Computed values

With MACE-MPA-0 (machine-learned potential), we obtain for a PdCo(001) slab in C2/m, No. 12 (thickness t = 8.7 Å) an E_surf of 1.71 J/m^2.
Calculations on the (010) surface of IrCo2Al in Immm (4.1 Å film) with PBEsol yield an E_surf of 2.18 J/m^2.
With PBE+D3(BJ), we obtain for the (110) surface of stishovite (SiO2) in P42/mnm (8.9 Å film) (remark: doubtful: it includes the strain energy of another functional's geometry) an E_surf of 1.65 J/m^2. Experimentally, SiO2 (amorphous) has a mean surface energy of 0.27 J/m² (surface enthalpy).
Calculations on the (100) surface of Si3C2Ge in Imm2 (8.1 Å film) with r2SCAN (remark: doubtful: it includes the strain energy of another functional's geometry) yield an E_surf of 1.55 J/m^2.
With PBE, we obtain for an ordered W0.5Mo0.5GeSi(100) slab in C2/m, No. 12 (thickness t = 12.1 Å) an E_surf of 1.85 J/m^2.
With PBEsol, we obtain for the (111) surface of awaruite (FeNi3) (thickness t = 8.1 Å) an E_surf of 2.38 J/m^2.
With PET-OMat-S (machine-learned potential), we obtain for a Mn2Sb(100) slab in P4/nmm, No. 129 (thickness t = 9.7 Å) (remark: not the ground state; doubtful: the cells may differ in a second way, such as a distortion that only some of them made, so their differences needn't come from the stated change) an E_surf of 1.07 J/m^2.
With PBE, we obtain for the (11-20) surface of RuNiAl6 in P-6m2 (10.4 Å film) (remark: doubtful: it includes the strain energy of another functional's geometry) an E_surf of 1.13 J/m^2.